DFT results

Si substituting for Mo at the Σ5 (310)[001] symmetric tilt grain boundary in bcc Mo (uniaxial tensile strain along the GB normal at 0 K with fixed transverse dimensions, one silicon atom per 0.31 nm² of GB, bicrystal of 52 sites, 5.2 Å wide at its narrowest, 13 Å between GBs) was studied in DFT (PBEsol) (remark: not checked against measurements; usually a few % past an instability), where its theoretical tensile strength (peak normal stress) equals 30.0 GPa.
Within HSE06 on r²SCAN geometries, an ordered alloy with Y substituting for 1 of 6 Al atoms in AlN (P63mc) (hexagonal wurtzite, P31m-symmetric Al5YN6 cell with no net charge, stretched along [0001], free of lateral and shear stress) (remark: not checked against measurements; earlier instabilities weren't tested) is found to have an ideal tensile strength estimated at the r2SCAN peak strain of 32.8 GPa.
Within RPBE, an ordered alloy with B substituting for 1 of 16 Si atoms in Si (Fd-3m) (Si15B (F-43m), uncharged cell, stretched in the [111] direction with all other strains free to relax) (remark: not checked against measurements; earlier instabilities weren't tested) is found to have an ideal strength in tension (first peak of the true stress vs. strain curve) of 18.5 GPa, a critical engineering strain εc at peak tensile stress of 15.9 % and a relative change in theoretical tensile strength σth vs. the pure host of 0.6 %.